We ran PBEsol on the (110) surface of CaIrB (space group C2/m) (10.9-Å-thick slab) and found that its surface energy is 1.26 J/m².

When the (100) surface of Pb2CdS3 (space group Imm2) (6.3-Å-thick slab) is calculated with LDA (remark: doubtful: it includes the strain energy of another functional's geometry), the surface energy is 0.78 J/m².

When the (10-10) surface of Hf2NiAsP (space group P63/mmc) (9.8-Å-thick slab) is calculated with HSE06 (remark: doubtful: it includes the strain energy of another functional's geometry), the surface energy is 2.03 J/m².

We ran r2SCAN+D3(BJ) on the (100) surface of BeAg2SnS4 (space group I-4) (11.3-Å-thick slab) (remark: doubtful: it includes the strain energy of another functional's geometry) and found that its surface energy is 0.94 J/m².

When the (100) surface of VP (space group I41md) (14.1-Å-thick slab) is calculated with r2SCAN, the surface energy is 2.92 J/m².

When the (110) surface of IrAu8 (space group I4/mmm) (18.2-Å-thick slab) is calculated with r2SCAN+SOC (remark: doubtful: it includes the strain energy of another functional's geometry), the surface energy is 1.13 J/m².

When the (100) surface of SrCaMgAsSb (space group Cmc21) (9.0 Å film) is calculated with r2SCAN, the surface energy is 0.89 J/m².

When the (100) surface of BaPdAlSi2 (space group I-4m2) (4.3-Å-thick slab) is calculated with HSE06 (remark: doubtful: it includes the strain energy of another functional's geometry), the surface energy is 0.84 J/m².

When the (010) surface of In3BiTe (space group P21/m) (9.4 Å film) is calculated with vdW-DF-cx (remark: doubtful: it includes the strain energy of another functional's geometry), the surface energy is 0.41 J/m².

When the (101) surface of Ca4AlSn3 (space group I4/mcm) (10.6-Å-thick slab) is calculated with LDA (remark: doubtful: it includes the strain energy of another functional's geometry), the surface energy is 0.86 J/m².

We ran PET-OMat-S (machine-learned potential) on the (101) surface of V4MoIr5 (space group P4/mmm) (10.8-Å-thick slab) (remark: doubtful: the cells may differ in a second way, such as a distortion that only some of them made, so their differences needn't come from the stated change) and found that its surface energy is 2.63 J/m².

We ran PBEsol on the (10-11) surface of Ta2NbIn2Se6 (space group R32) (5.1 Å film) and found that its surface energy is 0.89 J/m².

When the (100) surface of SrIr2Si2 (space group I4/mmm) (16.4-Å-thick slab) is calculated with PBEsol, the surface energy is 1.84 J/m².

We ran r2SCAN on the (010) surface of Ti2HfMoC4 (space group C2/m) (7.7-Å-thick slab) and found that its surface energy is 3.33 J/m².

When the (010) surface of ordered PbS0.2Te0.8 (space group C2/m) (6.7-Å-thick slab) is calculated with HSE06, the surface energy is 0.44 J/m².

When the (010) surface of GdF3 (space group Pnma) (10.4-Å-thick slab) is calculated with SevenNet-l3i5 (machine-learned potential), the surface energy is 0.49 J/m².

When the (110) surface of AgSbTe2 (space group Fd-3m) (6.0 Å film) is calculated with PBEsol, the surface energy is 0.27 J/m².

When the (110) surface of MnFe3 (space group P4/mmm) (7.8 Å film) is calculated with PBEsol, the surface energy is 3.05 J/m².

We ran PET-OMat-S (machine-learned potential) on the (010) surface of MnBiO4 (space group Cmmm) (13.5-Å-thick slab) and found that its surface energy is 0.68 J/m².

We ran HSEsol on the (10-10) surface of Ta2Ni3Zn (space group P63/mmc) (12.6-Å-thick slab) (remark: doubtful: it includes the strain energy of another functional's geometry) and found that its surface energy is 2.82 J/m².

When the (110) surface of LaY5Al4 (space group P4/mmm) (7.5-Å-thick slab) is calculated with PET-OMat-S (machine-learned potential) (remark: doubtful: the cell's symmetry or starting geometry may have kept it from a lower structure), the surface energy is 0.95 J/m².

When the (100) surface of BaFeRhAs2 (space group I-4m2) (6.0-Å-thick slab) is calculated with r2SCAN+rVV10, the surface energy is 1.05 J/m².

We ran LDA on the (10-10) surface of NiAs-type MgSe (10.0-Å-thick slab) (remark: doubtful: it includes the strain energy of another functional's geometry) and found that its surface energy is 0.76 J/m².

When the (100) surface of CsRbPdSe2 (space group Imm2) (3.8-Å-thick slab) is calculated with HSE06 (remark: doubtful: it includes the strain energy of another functional's geometry), the surface energy is 0.43 J/m².

When the (100) surface of LaAu2GaSn (space group P4/nmm) (6.8-Å-thick slab) is calculated with HISS+SOC (remark: doubtful: it includes the strain energy of another functional's geometry), the surface energy is 1.13 J/m².

When the (110) surface of Ba2Ti3Se8 (space group C2/m) (19.8 Å film) is calculated with r2SCAN, the surface energy is 0.24 J/m².

When the (100) surface of LaPtPdGa2 (space group P4/nmm) (8.6-Å-thick slab) is calculated with mBEEF (remark: doubtful: it includes the strain energy of another functional's geometry), the surface energy is 1.15 J/m².

When the (100) surface of TiCoGeSi (space group Pmn21) (3.8-Å-thick slab) is calculated with r2SCAN+rVV10 (remark: doubtful: it includes the strain energy of another functional's geometry), the surface energy is 1.70 J/m².

When the (10-10) surface of Bi2SbTe (space group R-3m) (6.6-Å-thick slab) is calculated with r2SCAN (remark: doubtful: it includes the strain energy of another functional's geometry), the surface energy is 0.41 J/m².

When the (010) surface of Ge5Si3C2 (space group Imm2) (5.4 Å film) is calculated with r2SCAN, the surface energy is 1.05 J/m².

When the (010) surface of AgInSeTe (space group Cc) (4.4-Å-thick slab) is calculated with r2SCAN, the surface energy is 0.26 J/m².

We ran HSE12s on the (110) surface of Mg3La4Sc (space group P4/mmm) (13.7 Å film) (remark: doubtful: it includes the strain energy of another functional's geometry) and found that its surface energy is 0.88 J/m².